First-principles data

Within HSE06//r²SCAN+rVV10, the reaction OH(surface) + 1/2 Br2(g) → Br(surface) + 1/2 O2(g) + 1/2 H2(g) on amorphous HfO2 with an initial OH coverage of 6.7 nm⁻², after substitution of 6.7 OH/nm² by Br (1.20 nm² supercell) (remark: not checked against measurements; a rebuilt layer, which a real surface needn't reach; one patch of a glass that a learned potential made) is found to have a cumulative average reaction energy up to this coverage, starting from zero of 1.99 eV.
Within rev-vdW-DF2//r²SCAN+rVV10, the reaction H(surface) + 1/2 Br2(g) → Br(surface) + 1/2 H2(g) on Si(110), with one H on each top Si atom, after replacing 0.8 H per nm² by Br (1.25 nm² cell) (remark: r2SCAN+rVV10 missed its lab check on metals) is found to have a cumulative average reaction energy up to this coverage, starting from zero of -1.33 eV.